{"formula": "Cu_6 cluster on α-cristobalite SiO₂(101) functionalized with F at 4.9 per nm²", "case": "lowest flat-lying form", "xc": "r2SCAN+rVV10", "shortest intracluster Cu–Cu distance [Å]": 2.31, "distance to the nearest surface F atom [Å]": 2.38, "Σq_Bader over the cluster atoms [e]": 0.16, "net Hirshfeld spin moment of the cluster [μB]": 0.0, "cluster/support interaction energy with the isolated cluster kept at its adsorbed geometry (positive for attraction) [eV]": 0.77}